TiZrSr2O6 (Fm-3m, No. 225); r²SCAN+rVV10; formation energy per atom -3.61 eV/atom
Ti2Br5I (Amm2, No. 38); r2SCAN (remark: doubtful: it includes the strain energy of another functional's geometry); formation energy per atom -1.50 eV/atom
Ga2ZnAg (Cmcm, No. 63); HSE06; formation energy per atom 0.07 eV/atom
Co5Al4 (I4/mmm, No. 139); MACE-MPA-0 (machine-learned potential); formation energy per atom -0.32 eV/atom
Zn2CdS2Se (R3m, No. 160); PBEsol; formation energy per atom -0.66 eV/atom
TaZrYO6 (P-31c, No. 163); PBEsol; formation energy per atom -3.35 eV/atom
TcCs2F6 (P-3m1, No. 164); PBEsol; formation energy per atom -2.45 eV/atom
W2HfN (P4/nmm, No. 129); r2SCAN; formation energy per atom -0.89 eV/atom
Ni3CoSi2 (P-6m2, No. 187); r2SCAN; formation energy per atom -0.42 eV/atom
Al4GaN2As3 (I-4m2, No. 119); PBEsol+D3(BJ); formation energy per atom -0.47 eV/atom
NbTaSc (P3m1, No. 156); MS1; formation energy per atom 0.17 eV/atom
HfZrMo2Si2 (Pmn21); r²SCAN+SOC; formation energy per atom -0.75 eV/atom
OsBa2N2 (I4/mmm, No. 139); LDA (remark: doubtful: it includes the strain energy of another functional's geometry); formation energy per atom -0.58 eV/atom
ScGe2BiSe5 (R3m); r²SCAN+rVV10; formation energy per atom -0.71 eV/atom
Y2Cu2Te (P-6m2); PET-OMat-S (machine-learned potential); formation energy per atom -0.71 eV/atom
Ni2AgIO6 (R3, No. 146); vdW-DF2 (remark: not the ground state; doubtful: it includes the strain energy of another functional's geometry); formation energy per atom -0.55 eV/atom
Sn2Cd3Se2Te3 (C2/m, No. 12); r2SCAN; formation energy per atom -0.42 eV/atom
CuPdRh6 (C2/m, No. 12); r2SCAN; formation energy per atom 0.06 eV/atom
MgSnCl6 (R-3); SevenNet-0 (machine-learned potential); formation energy per atom -1.29 eV/atom
SnHf4Se6Te4 (P3m1, No. 156); HSE06 (remark: doubtful: it includes the strain energy of another functional's geometry); formation energy per atom -1.10 eV/atom
Al3Ti3Co2 (P4/mmm, No. 123); SOGGA (remark: doubtful: it includes the strain energy of another functional's geometry); formation energy per atom -0.46 eV/atom
Cs3Na3Sb2 (P3m1); PBEsol+D3(BJ) (remark: doubtful: it includes the strain energy of another functional's geometry); formation energy per atom -0.47 eV/atom
Pt4NbS6Se4 (P3m1, No. 156); r²SCAN+rVV10; formation energy per atom -0.59 eV/atom
Al4GaP2As3 (I-4m2, No. 119); PBEsol+D3(BJ); formation energy per atom -0.40 eV/atom
Fe3Cd2B2 (Cmmm); MACE-MPA-0 (machine-learned potential); formation energy per atom 0.01 eV/atom
Al3B3As4Sb2 (P3m1, No. 156); PBEsol; formation energy per atom 0.14 eV/atom
InCu3Sb2 (Cmcm, No. 63); PET-OMAD-S (machine-learned potential); formation energy per atom -0.02 eV/atom
RhCuF6 (P-31c, No. 163); GAM (remark: doubtful: it includes the strain energy of another functional's geometry); formation energy per atom -1.52 eV/atom
FeTl2BiO6 (R3, No. 146); HSE06 (remark: not the ground state); formation energy per atom -0.91 eV/atom
KRbCs4P2 (P-62m, No. 189); PET-OMat-S (machine-learned potential); formation energy per atom -0.17 eV/atom
Cr3Fe2Pt (P3m1); r2SCAN (remark: doubtful); formation energy per atom 0.34 eV/atom
C6Cl3F3 (C2/c, No. 15); r²SCAN+D3(BJ); formation energy per atom -0.55 eV/atom